Simulation summary

Task: estimate the PBEsol ΔSCF on r2SCAN+rVV10 geometries result for a surface Ti atom (bonded to 5 N, and to F of the adsorbate; 0.1 Å below the adsorbate-free surface's top heavy atom; one of 2 alike) beside intact adsorbed CH2F2 on bare TiN (100) substrate (θ = 0.86 nm⁻²) (remark: its lab check passed, but had no case like this; its calibration, in a metal, may not carry over).
Answer: Ti 2p3/2 BE (vs. EF, one-point calibration to experiment) 454.82 eV